{"compound": "Mg2MnO2(BO3)", "space_group": "Pbam", "method": "r²SCAN+U", "shear modulus G [GPa]": 71.7, "elastic modulus [GPa]": 188, "Poisson's ratio σ": 0.31, "crystal density [g cm⁻³]": 3.78, "incompressibility K [GPa]": 166, "universal elastic anisotropy (A_U)": 2.3, "observed": "density 3.8 g/cm³ (fredrikssonite, calculated from X-ray cell)"}
{"compound": "RhCu₂Al₄", "space_group": "Cmmm", "method": "r2SCAN", "shear modulus G [GPa]": 90.5, "elastic modulus [GPa]": 224, "Poisson's ratio σ": 0.24, "crystal density [g cm⁻³]": 5.63, "incompressibility K [GPa]": 141, "universal elastic anisotropy (A_U)": 0.18}
{"compound": "Ti₄GeC₂Se", "space_group": "P6̄m2", "method": "r2SCAN", "shear modulus G [GPa]": 119, "elastic modulus [GPa]": 289, "Poisson's ratio σ": 0.21, "crystal density [g cm⁻³]": 5.69, "incompressibility K [GPa]": 166, "universal elastic anisotropy (A_U)": 0.04}
{"compound": "Sr₅InGa₂", "space_group": "I4/mcm", "method": "r2SCAN", "shear modulus G [GPa]": 14.1, "elastic modulus [GPa]": 35.8, "Poisson's ratio σ": 0.27, "crystal density [g cm⁻³]": 3.91, "incompressibility K [GPa]": 25.5, "universal elastic anisotropy (A_U)": 1.2}
{"compound": "FeCl₂", "space_group": "C2/m", "method": "r²SCAN+U+rVV10", "shear modulus G [GPa]": 9.2, "elastic modulus [GPa]": 24.7, "Poisson's ratio σ": 0.34, "crystal density [g cm⁻³]": 3.25, "incompressibility K [GPa]": 22.6, "universal elastic anisotropy (A_U)": 9.2, "observed": "FeCl2 (R-3m): bulk modulus 35.3 GPa; FeCl2 (lawrencite, R-3m): density 3.16 g/cm³ (specific gravity)"}
{"compound": "Ca₄Ga₃Ge", "space_group": "Pmm2", "method": "r2SCAN", "shear modulus G [GPa]": 29.6, "elastic modulus [GPa]": 72.4, "Poisson's ratio σ": 0.22, "crystal density [g cm⁻³]": 3.55, "incompressibility K [GPa]": 42.8, "universal elastic anisotropy (A_U)": 0.35}
{"compound": "SrMgRh₂Ge₂", "space_group": "P4mm", "method": "r2SCAN", "shear modulus G [GPa]": 36.3, "elastic modulus [GPa]": 92.2, "Poisson's ratio σ": 0.27, "crystal density [g cm⁻³]": 6.22, "incompressibility K [GPa]": 61.4, "universal elastic anisotropy (A_U)": 1.3}
{"compound": "Sc₂RhIn", "space_group": "P4/mmm", "method": "r2SCAN", "shear modulus G [GPa]": 37.2, "elastic modulus [GPa]": 98.7, "Poisson's ratio σ": 0.33, "crystal density [g cm⁻³]": 6.52, "incompressibility K [GPa]": 93.9, "universal elastic anisotropy (A_U)": 1.3}
{"compound": "BaSrF₄", "space_group": "P4/mmm", "method": "r2SCAN", "shear modulus G [GPa]": 29.8, "elastic modulus [GPa]": 77.7, "Poisson's ratio σ": 0.31, "crystal density [g cm⁻³]": 4.64, "incompressibility K [GPa]": 66.8, "universal elastic anisotropy (A_U)": 0.01}
{"compound": "Na₂BO₂(OH)", "space_group": "Pnma", "method": "r2SCAN", "shear modulus G [GPa]": 15.2, "elastic modulus [GPa]": 41.7, "Poisson's ratio σ": 0.37, "crystal density [g cm⁻³]": 2.41, "incompressibility K [GPa]": 50.5, "universal elastic anisotropy (A_U)": 25}
{"compound": "Ni₂RuZnN", "space_group": "P4/mmm", "method": "r2SCAN", "shear modulus G [GPa]": 95.7, "elastic modulus [GPa]": 252, "Poisson's ratio σ": 0.32, "crystal density [g cm⁻³]": 8.89, "incompressibility K [GPa]": 230, "universal elastic anisotropy (A_U)": 0.32}
{"compound": "ScIr₂Ga₂", "space_group": "P4/mbm", "method": "r2SCAN", "shear modulus G [GPa]": 42.0, "elastic modulus [GPa]": 117, "Poisson's ratio σ": 0.40, "crystal density [g cm⁻³]": 12.3, "incompressibility K [GPa]": 190, "universal elastic anisotropy (A_U)": 13}
{"compound": "YPdZnIn", "space_group": "F-43m", "method": "r2SCAN", "shear modulus G [GPa]": 30.6, "elastic modulus [GPa]": 82.9, "Poisson's ratio σ": 0.35, "crystal density [g cm⁻³]": 8.05, "incompressibility K [GPa]": 94.7, "universal elastic anisotropy (A_U)": 0.98}
{"compound": "LaMgPt₂Zn₂", "space_group": "P3̄m1", "method": "r2SCAN", "shear modulus G [GPa]": 35.4, "elastic modulus [GPa]": 95.2, "Poisson's ratio σ": 0.35, "crystal density [g cm⁻³]": 9.84, "incompressibility K [GPa]": 100, "universal elastic anisotropy (A_U)": 0.28}
{"compound": "TaMo2Si6", "space_group": "C222", "method": "r2SCAN", "shear modulus G [GPa]": 165, "elastic modulus [GPa]": 394, "Poisson's ratio σ": 0.19, "crystal density [g cm⁻³]": 7.31, "incompressibility K [GPa]": 211, "universal elastic anisotropy (A_U)": 0.03}
{"compound": "Zr₆PdAl₂", "space_group": "P6̄2m", "method": "r2SCAN", "shear modulus G [GPa]": 55.1, "elastic modulus [GPa]": 142, "Poisson's ratio σ": 0.29, "crystal density [g cm⁻³]": 6.24, "incompressibility K [GPa]": 110, "universal elastic anisotropy (A_U)": 0.02}
{"compound": "Ba₄Ni₃C₅", "space_group": "C2/m", "method": "r2SCAN", "shear modulus G [GPa]": 17.9, "elastic modulus [GPa]": 48.7, "Poisson's ratio σ": 0.36, "crystal density [g cm⁻³]": 5.42, "incompressibility K [GPa]": 58.6, "universal elastic anisotropy (A_U)": 4.3}
{"compound": "La2Pd2SiAs", "space_group": "P-6m2", "method": "r2SCAN", "shear modulus G [GPa]": 37.2, "elastic modulus [GPa]": 99.1, "Poisson's ratio σ": 0.33, "crystal density [g cm⁻³]": 7.28, "incompressibility K [GPa]": 95.6, "universal elastic anisotropy (A_U)": 0.20}
{"compound": "Mn₄AuS₈", "space_group": "F4̄3m", "method": "r2SCAN", "shear modulus G [GPa]": 25.6, "elastic modulus [GPa]": 67.9, "Poisson's ratio σ": 0.33, "crystal density [g cm⁻³]": 4.54, "incompressibility K [GPa]": 66.0, "universal elastic anisotropy (A_U)": 0.63}
{"compound": "Ta5Nb", "space_group": "Cmmm", "method": "r2SCAN", "shear modulus G [GPa]": 61.2, "elastic modulus [GPa]": 166, "Poisson's ratio σ": 0.36, "crystal density [g cm⁻³]": 15.3, "incompressibility K [GPa]": 198, "universal elastic anisotropy (A_U)": 0.02}
{"compound": "La₅As₄Te", "space_group": "Immm", "method": "r²SCAN+rVV10", "shear modulus G [GPa]": 41.6, "elastic modulus [GPa]": 104, "Poisson's ratio σ": 0.25, "crystal density [g cm⁻³]": 6.16, "incompressibility K [GPa]": 69.7, "universal elastic anisotropy (A_U)": 1.1}
{"compound": "Tl2C2O4", "space_group": "P21/c", "method": "r2SCAN", "shear modulus G [GPa]": 7.3, "elastic modulus [GPa]": 19.4, "Poisson's ratio σ": 0.32, "crystal density [g cm⁻³]": 6.40, "incompressibility K [GPa]": 17.7, "universal elastic anisotropy (A_U)": 1.8}
{"compound": "Li₃LaAs₂", "space_group": "P3̄m1", "method": "r2SCAN", "shear modulus G [GPa]": 42.3, "elastic modulus [GPa]": 100, "Poisson's ratio σ": 0.19, "crystal density [g cm⁻³]": 4.45, "incompressibility K [GPa]": 53.8, "universal elastic anisotropy (A_U)": 0.93}
{"compound": "Y5SbP4", "space_group": "R-3m", "method": "r2SCAN", "shear modulus G [GPa]": 56.2, "elastic modulus [GPa]": 138, "Poisson's ratio σ": 0.23, "crystal density [g cm⁻³]": 4.75, "incompressibility K [GPa]": 84.4, "universal elastic anisotropy (A_U)": 0.51}
{"compound": "In₃Ga₄Ge₂", "space_group": "P6̄2m", "method": "r2SCAN", "shear modulus G [GPa]": 10.7, "elastic modulus [GPa]": 30.2, "Poisson's ratio σ": 0.41, "crystal density [g cm⁻³]": 6.67, "incompressibility K [GPa]": 54.4, "universal elastic anisotropy (A_U)": 0.04}
{"compound": "MgCdTe2", "space_group": "Pmn21", "method": "r²SCAN+rVV10", "shear modulus G [GPa]": 12.8, "elastic modulus [GPa]": 34.8, "Poisson's ratio σ": 0.36, "crystal density [g cm⁻³]": 4.79, "incompressibility K [GPa]": 40.3, "universal elastic anisotropy (A_U)": 0.23}
{"compound": "MgW₂O₆", "space_group": "Pmn2₁", "method": "r²SCAN+U", "shear modulus G [GPa]": 81.9, "elastic modulus [GPa]": 206, "Poisson's ratio σ": 0.26, "crystal density [g cm⁻³]": 7.78, "incompressibility K [GPa]": 140, "universal elastic anisotropy (A_U)": 1.0}
{"compound": "Ta₂V₃Si", "space_group": "R3̄m", "method": "r2SCAN", "shear modulus G [GPa]": 86.1, "elastic modulus [GPa]": 227, "Poisson's ratio σ": 0.32, "crystal density [g cm⁻³]": 10.3, "incompressibility K [GPa]": 204, "universal elastic anisotropy (A_U)": 0.39}
{"compound": "Sr₂Cu₄AlSi", "space_group": "P3̄m1", "method": "r2SCAN", "shear modulus G [GPa]": 31.7, "elastic modulus [GPa]": 81.8, "Poisson's ratio σ": 0.29, "crystal density [g cm⁻³]": 4.95, "incompressibility K [GPa]": 61.7, "universal elastic anisotropy (A_U)": 3.0}
{"compound": "InTeCl", "space_group": "P21/c", "method": "r²SCAN+rVV10", "shear modulus G [GPa]": 11.0, "elastic modulus [GPa]": 27.4, "Poisson's ratio σ": 0.25, "crystal density [g cm⁻³]": 4.98, "incompressibility K [GPa]": 17.5, "universal elastic anisotropy (A_U)": 0.90}
{"compound": "CaSc2TiO6", "space_group": "R3", "method": "r2SCAN", "shear modulus G [GPa]": 76.4, "elastic modulus [GPa]": 200, "Poisson's ratio σ": 0.31, "crystal density [g cm⁻³]": 3.84, "incompressibility K [GPa]": 170, "universal elastic anisotropy (A_U)": 0.31}
{"compound": "Ta₄MoS₈", "space_group": "P6₃/mmc", "method": "r2SCAN", "shear modulus G [GPa]": 72.0, "elastic modulus [GPa]": 174, "Poisson's ratio σ": 0.21, "crystal density [g cm⁻³]": 7.54, "incompressibility K [GPa]": 97.2, "universal elastic anisotropy (A_U)": 0.17}